{"compound": "SrTiN2", "space_group": "R-3m", "method": "WC", "mean density of states in a window of roughly ±0.2 eV centred on EF [states/eV per atom]": 0.054}
{"compound": "ordered Ta5Mo0.5W0.5", "space_group": "C2/m", "method": "PBEsol", "longitudinal sound speed in the polycrystalline material [km/s]": 4.324, "transverse sound velocity vt of the polycrystalline aggregate [km/s]": 2.049, "Debye temperature ΘD from the average sound velocity [K]": 265.8}
{"compound": "SrZrAu2", "space_group": "P4/mmm", "system": "on the lattice of SrZrPd2", "method": "HSE06", "lowest zone-centre optic mode frequency (negative when imaginary) [1/cm]": 74.97}
{"compound": "PtAuAl2", "space_group": "Fm-3m", "method": "PET-OMAD-S (machine-learned potential)", "volume [Å3/atom]": 15.1}
{"compound": "Cu2ZnGeTe4", "space_group": "I-4", "system": "-1.5% biaxial strain in the (001) plane, other dimensions held", "method": "HSE06", "calculated min. direct gap [eV]": 0.920, "strain energy [meV per atom]": 4.523, "⟨σ∥⟩ (tension positive) [GPa]": -1.813}
{"compound": "delafossite copper aluminum oxide", "space_group": "R-3m", "system": "biaxially strained by +3% in the (10-10) plane, cell otherwise fixed", "method": "HSE06", "calculated min. direct gap [eV]": 4.016}
{"compound": "ScAlB4", "space_group": "P6/mmm", "system": "m/n superlattice, m = 2, n = 2", "method": "PBEsol", "electrical resistivity at 300 K [μΩ-cm]": 8.6}
{"compound": "Zr4PdLi", "space_group": "P4/mmm", "method": "r2SCAN+SOC", "mean density of states in a window of roughly ±0.2 eV centred on EF [states/eV per atom]": 0.516}
{"compound": "ZrAgAu4", "space_group": "F-43m", "method": "vdW-DF3-opt2", "mean density of states in a window of roughly ±0.2 eV centred on EF [states/eV per atom]": 0.629}
{"compound": "Na2Ag2ThS4", "space_group": "C2/m", "method": "PET-OMat-S (machine-learned potential)", "lowest zone-centre optic mode frequency (negative when imaginary) [1/cm]": 19.49}
{"compound": "HgSnS", "space_group": "P3m1", "method": "RPA@r2SCAN", "remark": "doubtful: it includes the strain energy of another functional's geometry", "formation energy from the elements [eV atom⁻¹]": -0.23}
{"compound": "WPd3Cu2", "space_group": "P4/mmm", "method": "PBEsol", "electrical resistivity at 300 K [μΩ-cm]": 13.3}
{"compound": "ordered Cd0.25Zn0.75O", "space_group": "R-3m", "method": "r²SCAN", "remark": "doubtful", "direction-averaged hole mass mh (harmonic mean) [m_0]": 0.779}
{"compound": "WSe3", "space_group": "Pm-3m", "system": "+2.4% biaxial strain in the (001) plane", "method": "SOGGA11", "⟨σ∥⟩ (tension positive) [GPa]": 3.761}
{"compound": "magnesium telluride", "space_group": "F-43m", "system": "uniaxially strained by +0.8% along [001]", "method": "r²SCAN", "lowest zone-centre optic mode frequency (negative when imaginary) [1/cm]": 237.5, "mean κ_lat (T = 300 K) [W/(m·K)]": 19.59, "basal-plane (⊥ c) lattice thermal conductivity at T = 300 K [W/(m·K)]": 19.41, "c-axis phonon thermal conductivity κph at T = 300 K [W/(m·K)]": 19.94, "mean κ_lat of the monoisotopic crystal at T = 300 K [W/(m·K)]": 20.81}
{"compound": "ordered PbZnS1.5Se0.5", "space_group": "P3m1", "method": "PBEsol", "direction-averaged hole mass mh (harmonic mean) [m_0]": 0.579}
{"compound": "Hf2SnS3Te3", "space_group": "P3m1", "method": "vdW-DF3-opt2", "formation energy from the elements [eV atom⁻¹]": -0.91}
{"compound": "Ba2GeO4", "space_group": "I4/mmm", "method": "HISS", "lowest zone-centre optic mode frequency (negative when imaginary) [1/cm]": 107.8}
{"compound": "Ca2Os2Ge2C", "space_group": "C2/m", "method": "SCAN+rVV10", "mean density of states in a window of roughly ±0.4 eV centred on EF [states/eV per atom]": 0.331}
{"compound": "Cr3MnGa2", "space_group": "P4mm", "method": "PBEsol", "remark": "without LO-TO splitting", "ω_max(Γ) [1/cm]": 379}
{"compound": "tantalum monoxide", "space_group": "R-3m", "system": "under an applied pressure of 4 GPa", "method": "PBEsol", "lowest zone-centre optic mode frequency (negative when imaginary) [1/cm]": 188.8}
{"compound": "Na2Li2CaP2", "space_group": "R-3m", "system": "-2.4% strain along [1-100], no Poisson relaxation", "method": "r²SCAN", "calculated band-gap energy [eV]": 1.52}
{"compound": "Sr4O2SBr2", "space_group": "C2/m", "method": "PBEsol", "formation energy from the elements [eV atom⁻¹]": -2.45}
{"compound": "ZrNi2P2", "space_group": "I4/mmm", "system": "under biaxial strain of +0.5% in the (100) plane", "method": "r2SCAN+rVV10", "mean density of states in a window of roughly ±0.2 eV centred on EF [states/eV per atom]": 0.344, "strain energy [meV per atom]": 0.763, "⟨σ∥⟩ (tension positive) [GPa]": 1.735}